{"compound": "Pt3Te", "space_group": "I4/mmm", "method": "r2SCAN+rVV10", "shear modulus G [GPa]": 44, "Young's modulus (Y) [GPa]": 110}
{"compound": "Ga₁₈In₁₇MnAs₃₅Se", "space_group": "Pm, No. 6", "method": "r2SCAN+rVV10", "shear modulus G [GPa]": 35, "Young's modulus (Y) [GPa]": 89}
{"compound": "neodymium oxide Nd₂O₃", "space_group": "R3̄c, No. 167", "method": "DFT (r2SCAN)", "shear modulus G [GPa]": 51, "Young's modulus (Y) [GPa]": 135}
{"compound": "Ti₂GeC MAX phase", "space_group": "P6₃/mmc, No. 194", "method": "DFT (r2SCAN)", "shear modulus G [GPa]": 114, "Young's modulus (Y) [GPa]": 279}
{"compound": "lanthanum lutetium oxide LaLuO₃", "space_group": "R3c, No. 161", "method": "DFT (r2SCAN)", "shear modulus G [GPa]": 64, "Young's modulus (Y) [GPa]": 166}
{"compound": "hafnium tin oxide Hf₂SnO₅", "space_group": "P1̄, No. 2", "method": "DFT (r2SCAN)", "shear modulus G [GPa]": 55, "Young's modulus (Y) [GPa]": 137}
{"compound": "sodium titanium oxide Na₂Ti₂O₅", "space_group": "Ima2, No. 46", "method": "DFT (r2SCAN)", "shear modulus G [GPa]": 43, "Young's modulus (Y) [GPa]": 111}
{"compound": "yttrium indium silicide Y₁₆InSi₁₁", "space_group": "P4̄, No. 81", "method": "DFT (r2SCAN)", "shear modulus G [GPa]": 43, "Young's modulus (Y) [GPa]": 107}
{"compound": "CuGeO₃", "space_group": "C2/m, No. 12", "method": "r2SCAN+U+rVV10", "shear modulus G [GPa]": 32, "Young's modulus (Y) [GPa]": 81}
{"compound": "V₂Nb₄CrSiO₂₀", "space_group": "P4̄, No. 81", "method": "DFT (r2SCAN)", "shear modulus G [GPa]": 48, "Young's modulus (Y) [GPa]": 107}
{"compound": "Zr₈Ga₃Ge₁₁BiTe", "space_group": "Amm2, No. 38", "method": "DFT (r2SCAN)", "shear modulus G [GPa]": 75, "Young's modulus (Y) [GPa]": 182}
{"compound": "potassium indium telluride KInTe₂", "space_group": "R3̄m, No. 166", "method": "r2SCAN+rVV10", "shear modulus G [GPa]": 17, "Young's modulus (Y) [GPa]": 43}
{"compound": "copper niobium sulfide CuNbS₃", "space_group": "Pnma, No. 62", "method": "DFT (r2SCAN)", "shear modulus G [GPa]": 16, "Young's modulus (Y) [GPa]": 40}
{"compound": "SmSeO₅H", "space_group": "P1̄, No. 2", "method": "r2SCAN+rVV10", "shear modulus G [GPa]": 25, "Young's modulus (Y) [GPa]": 67}
{"compound": "ZnBeAsI", "space_group": "P2₁/m, No. 11", "method": "r2SCAN+rVV10", "shear modulus G [GPa]": 19, "Young's modulus (Y) [GPa]": 47}
{"compound": "Nd2Ir", "space_group": "Pnnm", "method": "DFT (r2SCAN)", "shear modulus G [GPa]": 14, "Young's modulus (Y) [GPa]": 40}